DFT results

With DFT-r2SCAN, we obtain for Ag on Ga's site in CuAu-I ordered InGaAs2 [P-4m2] (In and Ga in alternate (001) planes (the real alloy is mostly random), charge 0) (remark: such values missed their lab check; the ground state's spin is unsure; one k-point can split like atoms by about 0.3 eV) an initial-state As 3d binding-energy shift from the perfect crystal (one atom 2.6 Å from the defect's centre, the 3rd highest in value of 3 sorts there) of -0.25 eV, an initial-state As 3d binding-energy shift from the perfect crystal (mean over 2 atoms 2.6 Å from the defect's centre, the 2nd highest in value of 3 sorts there) of -0.12 eV and an initial-state As 3d binding-energy shift from the perfect crystal (one atom 2.6 Å from the defect's centre, the highest in value of 3 sorts there) of 0.03 eV.

Calculations on Mg on Ga's site next to a vacancy of Ga in zinc-blende GaAs [F-43m] (charge -2) with DFT-r2SCAN (remark: such values missed their lab check; one k-point can split like atoms by about 0.3 eV) yield an initial-state As 3d binding-energy shift from the perfect crystal (one atom 1.5 Å from the defect's centre) of -0.26 eV, an initial-state As 3d binding-energy shift from the perfect crystal (mean over 2 atoms 2.9 Å from the defect's centre) of -1.15 eV, an initial-state As 3d binding-energy shift from the perfect crystal (mean over 2 atoms 3.3 Å from the defect's centre) of -0.95 eV, an initial-state As 3d binding-energy shift from the perfect crystal (one atom 3.7 Å from the defect's centre) of 0.17 eV and an initial-state As 3d binding-energy shift from the perfect crystal (one atom 4.3 Å from the defect's centre) of -0.69 eV.